With HSE06, we obtain for NbMo2CrN2 in P4mm (+2% biaxial strain in the (001) plane) (remark: doubtful) a magnetic moment of 0.38 μB per atom.
Calculations on Ni9AuSn2 in P4/mmm with MVS yield a magnetic moment of 0.21 μB per atom.
Calculations on PdFeOTe in Pmmn (spins up-up-down-down) with PBEsol yield a magnetic moment of 0.00 μB per atom.
Calculations on Eu4Sb2O in I4/mmm (+2.4% biaxial strain in the (001) plane) with PBEsol+SOC yield a magnetic moment of 3.97 μB per atom.
With PBEsol, we obtain for MnAl in Pm-3m (+2.4% biaxial strain in the (001) plane) a magnetic moment of 0.93 μB per atom.
Calculations on Co in Fm-3m (-3% uniaxial strain along [001]) with r2SCAN yield a magnetic moment of 1.86 μB per atom. As measured, unstrained Co (fcc, Fm-3m) has a saturation moment per atom of 1.7 μB (approximate value).
With vdW-DF-C09, we obtain for TiNi2Sb in Fm-3m (on the lattice of ZrNi2Sb) a magnetic moment of 0.00 μB per atom.
Calculations on Ru2CoPt4Ag in P4/mmm with optB88-vdW yield a magnetic moment of 0.54 μB per atom.
With PBEsol, we obtain for PuPd2Si2 in I4/mmm (+1.6% biaxial strain in the (110) plane) a magnetic moment of 0.00 μB per atom.
Calculations on Ti4CoCu8Al3 in P4/mmm with r²SCAN+rVV10 yield a magnetic moment of 0.32 μB per atom.
With r2SCAN, we obtain for Sr2HfNiO6 in P4/mmm (-2.25% biaxial strain in the (110) plane) a magnetic moment of 0.00 μB per atom.
With LDA+U, we obtain for MnSe in P-3m1 (-2% biaxial strain in the (0001) plane) a magnetic moment of 0.00 μB per atom.